DFT results

| compound | symmetry | case | method | remark | result |
|---|---|---|---|---|---|
| orthorhombic Cs₂P₃ (111) surface | Fmmm | outermost layer Cs, subsurface P, Cs and P | r2SCAN+rVV10 | - | Δz of surface Cs (positive away from the slab center) 0.00 angstrom |
| rhombohedral CaSc₂TiO₆ | R3 | Sc vacancy, site 3a at 0 0 0.72, in the growth that favours it most | r2SCAN with HSE06 band edges | further charges may be stable | defect formation energy at mid-gap 1.27 eV |
| monoclinic La₃Ge₃Cl₂ (010) surface | C2/m | outermost layer La₃Ge₃Cl₂, subsurface La₃Ge₃Cl₂ | r2SCAN+rVV10 | - | scalar surface stress ½ Tr f (positive if tensile) 0.2 N/m |
| orthorhombic ZnSiN₂ | - | excess electron self-trapped as a small polaron | r²SCAN | no self-trapped carrier was found | self-trapping energy EST 0.00 eV |
| tetragonal Ru₅Al₄Ge (101) surface | P4/mmm | outermost layer RuAl, subsurface RuAl and RuGe | r²SCAN | - | work function 4.00 eV |
| tetragonal CuFeSe₂ (110) surface | P4̄2m | outermost layer half a layer of FeSe, subsurface CuSe | r²SCAN | - | calculated surface band gap 0.45 eV |
| rhombohedral Y₄As₃ | R3̄m | - | r2SCAN+rVV10 | - | NN Y–As separation 2.83 angstrom |
| wurtzite GaN | P63mc | C on N's site next to Li on Ga's site | r²SCAN | C_N–Li_Ga can rearrange into a lower defect | binding energy of the complex for C(N)• + Li(Ga)× ⇌ (C(N)-Li(Ga))• (positive = bound) 2.17 eV; binding energy of the complex for C(N)′ + Li(Ga)′ ⇌ (C(N)-Li(Ga))′′ (positive = bound) 0.29 eV |
| maricite-type AgMgVO₄ (100) surface | - | outermost layer half a layer of Mg, subsurface 3 O, from the bulk band edges | r²SCAN | - | IP 5.58 eV |
| tetragonal Zn₃BeS₄ | I4̄2m | S-on-Zn antisite defect, site 4d at 0 0.5 0.25 | HSE06 | - | E(+/0) - E_VBM 0.85 eV; E_CBM - E(+/0) 3.15 eV; E(0/-) - E_VBM 2.17 eV; E_CBM - E(0/-) 1.83 eV; E(-/2-) - E_VBM 2.22 eV; E_CBM - E(-/2-) 1.78 eV |
| baddeleyite-type HfO₂ | - | Hf self-interstitial | HSE06 | further charges may be stable | E(+/0) - E_VBM 4.84 eV; E_CBM - E(+/0) 0.87 eV |
| Rb2WO4 | C2/m | interstitial O, in the growth that favours it most | r2SCAN with HSE06 band edges | - | defect formation energy at mid-gap 1.92 eV |
| Rh3Se8 | R-3 | (10-11) surface, ending in 2 Se over 2 Rh | r²SCAN | - | work function 4.66 eV |
| triclinic C₁₂H₁₂F₄O₈Zn (110) surface | P1̄ | outermost layer H, subsurface H₃O₃ | r2SCAN+rVV10 | - | Δz of surface H (positive away from the slab center) -0.03 angstrom |
| orthorhombic Zn₂TaN₃ | Cmc2₁ | H in an interstitial position | HSE06 | - | E(+/-) - E_VBM 2.78 eV; E_CBM - E(+/-) 0.72 eV |
| monoclinic BiCuO₂ | P2₁/m | substitutional Mg impurity at the Cu site, in the growth that favours it most | r2SCAN+rVV10 with HSE06 band edges | - | defect formation energy at mid-gap 1.41 eV |
| orthorhombic BiSbO₃ | Pnnm | - | r2SCAN+rVV10 | - | vertical distance between the top and bottom atoms of a layer 4.55 angstrom; repeat distance per layer in the bulk 7.10 angstrom; d_min (interlayer, atom to atom) 3.22 angstrom |
| hexagonal Y₂O₂S (011̄1) surface | - | outermost layer O, subsurface Y, from the bulk band edges | HSE06 | - | E_vac − E_CBM 1.89 eV |
| orthorhombic LiTaO₃ | Pnma | O vacancy, site 4c at 0.39 0.25 0.69 | r2SCAN with HSE06 band edges | further charges may be stable | E(2+/+) - E_VBM 3.77 eV; E_CBM - E(2+/+) 0.48 eV |
| Mg6GeO8 | Fm-3m | O vacancy, site 24e at 0.23 0 0 | r2SCAN with HSE06 band edges | further charges may be stable | spectral width of the emission at T = 300 K (e⁻ capture, initial q = +2) 0.75 eV |
| Hf3Al3C5 | P63/mmc | dilute Rh solute | r²SCAN | it replaces Al | solution enthalpy at the solid solubility limit 3.99 eV; relaxation volume ΔV_rel 2.6 Å³ per solute atom |
| cubic Ca₆ZrSe₈ (110) surface | Fm3̄m | outermost layer half a layer of Se, subsurface half a layer of Ca, half a layer of Se and Ca₂ZrSe₄, from the bulk band edges | HSE06 | - | E_vac − E_CBM 2.92 eV |
| hexagonal Gd₂Tl (112̄0) surface | P6₃/mmc | outermost layer Gd₂Tl, subsurface Gd₂Tl | r²SCAN | - | work function 3.36 eV |
| triclinic C₉H₁₀N₄S₂ | P1̄ | N vacancy, site 2i at 0.39 0.29 0.87 | r2SCAN+rVV10 with HSE06 band edges | - | zero-phonon line for electron capture in charge state 0 2.88 eV; lattice relaxation energy for electron capture by the 0 charge state 2.31 eV |
| tetragonal GaMoO₄ | I4₁md | - | r2SCAN+U | - | NN Mo–O separation 1.89 angstrom; NN Ga–O separation 1.96 angstrom |
| monoclinic YScO₂(O₂) | Cm | substitutional F impurity at the O site, site 2a at 0.59 0 0.76 | r2SCAN with HSE06 band edges | - | zero-phonon line for electron capture in charge state 0 3.47 eV; lattice relaxation energy for electron capture by the 0 charge state 1.42 eV; mean phonon energy of the q → q − 1 electron-capture transition with q = 0 57 meV; lower-bound Huang-Rhys factor for capture of an electron by the defect with charge 0 24.8; classical electron capture barrier ΔEb (initial charge 0) 0.74 eV; emission peak energy for radiative electron capture in charge state 0 2.05 eV |
| monoclinic Pr₂AlGe₆ (111̄) surface | C2/m | outermost layer half a layer of Ge, subsurface Al and, on the other side, outermost layer half a layer of Ge, subsurface 3 Ge | r²SCAN | - | average surface energy 0.92 J/m^2; mean direction-averaged surface stress (tensile positive) 1.2 N/m |
| monoclinic SrSiN₂ | P2₁/c | substitutional La impurity at the Sr site, in the growth that favours it most | r2SCAN with HSE06 band edges | further charges may be stable | energy of formation for net charge +1 with the electron chemical potential at the VBM -2.06 eV; energy of formation for net charge -1 with the electron chemical potential at the VBM 5.33 eV |
| 4H-SiC | - | Ti-C pair (Ti(Si)–C(Si)) | HSE06 | shallow levels aren't counted | highest stable charge state 0 e; minimum stable charge -1 e |
| rhombohedral La₂TeF₄ (101̄1) surface | R3̄m | outermost layer F, subsurface La | r²SCAN | - | scalar surface stress ½ Tr f (positive if tensile) 1.7 N/m |
| tetragonal Ag₂AlBSe₄ | I4̄ | substitutional Si impurity at the B site, in the growth that favours it most | r2SCAN with HSE06 band edges | - | energy of formation for net charge +1 with the electron chemical potential at the VBM -0.01 eV; energy of formation for net charge -1 with the electron chemical potential at the VBM 3.86 eV; energy of formation for net charge -2 with the electron chemical potential at the VBM 6.57 eV; energy of formation for net charge -3 with the electron chemical potential at the VBM 9.47 eV |
| Mg2V2O7 | P-1 | (010) surface, ending in O over O, O and Mg2V, from the bulk band edges | HSE06 | - | IP 8.71 eV |